Calculated properties

Task: estimate the LAK on r2SCAN geometries result for a Ga atom (bonded to 4 O; 3.88 Å from the defect) at an O vacancy (charge +2; the missing O was bonded to 1 In and 2 Ga; nearest metals In at 2.1 Å, Ga at 2.6 Å, Ga at 2.6 Å, In at 3.3 Å and Zn at 3.4 Å) in amorphous InGaZnO4 of low density (5.53 g/cm³) (remark: such values missed their lab check; a learned potential made the glass).
Answer: quadrupole interaction constant C_Q of the ⁷¹Ga nucleus 14.6 MHz